Simulation summary

formula, system, theory, remark, initial-state In 1s binding-energy shift (relative to its element's mean in the defect-free film) [eV], initial-state In 1s binding-energy shift (relative to the same atom without the defect) [eV]
amorphous InGaZnO4, "In atom (bonded to 5 O and 1 H; to 6 O without the defect; 2.03 Å from the defect) at an O vacancy holding one H (charge -1; as H on metal; the missing O was bonded to 2 In and 2 Zn; nearest metals Zn at 1.6 Å, Zn at 2.2 Å, In at 2.3 Å, In at 2.6 Å and Zn at 3.1 Å)", DFT-r2SCAN, "not checked against measurements; a learned potential made the glass; it may ionize in a larger cell; metals trap two of the electrons, and in HSE06 such forms are almost never as stable as charge +1; includes a lasting rearrangement of the glass; without the cell's charged background, about 0.2 eV higher per unit of positive charge; with the core hole its sign may differ", 0.08, 0.07